Na2FeC5N6H4O3 (Pnnm), -2% biaxial strain in the (001) plane by PBEsol -> longest Na bond length in the first coordination shell 2.502 angstrom, out-of-plane strain ε$_⊥$ for the (001) orientation 1.616 %
Na$_5$HF$_4$ (C2/m), +1% biaxial strain in the (010) plane by HSE06 -> longest Na bond length in the first coordination shell 2.375 angstrom, out-of-plane strain ε$_⊥$ for the (010) orientation -0.566 %
LaNa$_2$BiS$_4$ (P-1), -2% uniaxial strain along [001] by r2SCAN -> longest Na bond length in the first coordination shell 3.036 angstrom, average strain perpendicular to the loading direction 0.457 %
Na$_2$SiSe$_3$ (Cmc2$_1$), -1% biaxial strain in the (001) plane by HSE06 -> longest Na bond length in the first coordination shell 3.229 angstrom, out-of-plane strain ε$_⊥$ for the (001) orientation 0.887 %